Computed values

Formula & Space group & System & Functional & Calculated band gap [eV] \\
\hline
CoPt2Ni & P2/m & +2.4% biaxial strain in the (001) plane & PBEsol+DMFT & 0.00 \\
HfCu4Ga & F-43m & - & DFT-HSE06 & 0.00 \\